DFT results

* Ba6Ge2O [P21/c], interstitial H: a hydrogen-like model (on r²SCAN's band mass) (remark: a hydrogen-like estimate) donor ionization energy ΔED from the conduction band edge 0.01 eV, distance of the deepest charge transition level from the closer band edge 0.01 eV
* Ag2 B1 In1 S4 [I-4, No. 82]: the study of doping limits (r²SCAN, against HSE06's band edges) n-type doping limit below the CBM 0.844 eV, EF − EV at the p-type doping limit 0.07 eV
* Mg7 Pb1 S24 Zn16 [Pm, No. 6]: r²SCANh theoretical band gap 2.96 eV
* Bi1 O4 Pu1 [I41/amd, No. 141]: r2SCAN V/N 13.2 Å3/atom
* B3 Co17 Si6 W1 [Amm2, No. 38], treated as non-magnetic: r2SCAN mass density 8.54 g cm⁻³, cohesive energy 5.11 eV atom⁻¹, total DOS at the Fermi energy 1.102 per eV per atom
* Cr1 Hf14 O32 Zr1 [P1, No. 1]: r2SCAN (remark: the magnetic order is undecided) net magnetization 0.04 μ_B/atom
* KMg5Sn2 [R-3m]: r2SCAN net magnetization 0.00 μ_B/atom
* Al2 S6 Zn3 [R3, No. 146]: HSE06 theoretical direct band gap 3.77 eV